Simulation summary

hexagonal ScZrNi$_{4}$Al$_{2}$ (P$\bar{6}$m2) | DFT-r2SCAN | lattice constant a: 4.061 Å | lattice constant c: 8.077 Å | density: 6.116 g/cm³ | mean distance to the nearest neighbour: 2.497 Å
triclinic C$_{6}$H$_{16}$Al$_{2}$Cl$_{4}$N$_{2}$ (P$\bar{1}$), at a pressure of 0.5 GPa | r2SCAN+D3(BJ) | lattice constant a: 6.611 Å | lattice constant b: 7.167 Å | lattice constant c: 7.963 Å | density: 1.608 g/cm³ | mean distance to the nearest neighbour: 1.309 Å | shortest distance from Cl to its first shell of neighbours: 2.113 Å